With r2SCAN on HSE06 geometries, we obtain for Rh on Si's site in 4H-SiC (P63mc) (4H polytype, charge -1, spin 1, on the hexagonal site of Si, about Cs symmetry, nucleus: Si with 4 C at 1.85 to 1.89 Å, 3.08 Å from the atom with the most spin, mean of 2 alike) (remark: the ground state is unsure) a local spin population from Voronoi analysis of 0.029 electrons. Calculations on a strontium–sulfur defect pair (Sr_Hf–S_O) in m-hafnium oxide (charge -1, spin 1/2, on the O site with 3 Hf at a mean 2.08 Å, about C1 symmetry, nucleus: Hf with 7 O at 2.06 to 2.25 Å and 1 S at 2.73 Å, 2.73 Å from the atom with the most spin) with PBEsol on HSE06 geometries (remark: this charge is never the stable one) yield a local spin population from Voronoi analysis of -0.004 electrons. Calculations on a chromium–indium defect pair (Cr_i–In_Si) in diamond cubic silicon (charge 0, spin 5/2, about C3v symmetry, nucleus: Si with 4 Si at 2.32 to 2.36 Å, 4.82 Å from the atom with the most spin, mean of 3 alike) with hybrid DFT (HSE06) yield a local spin population from Voronoi analysis of 0.013 electrons, a s-orbital spin population in the atom's PAW sphere of 0.003 electrons, a l = 1 component of the spin population in the atom's PAW sphere of 0.001 electrons and a d-orbital spin population in the atom's PAW sphere of 0.002 electrons.